With HISS+SOC, we obtain for ordered Ta2Se1.5S1.5 in Pm, #6 a theoretical band gap Eg of 0.0 eV.
With EV93, we obtain for the (110) surface of HfZrRuCo in F-43m (6.7 Å film) a theoretical band gap Eg of 0.0 eV.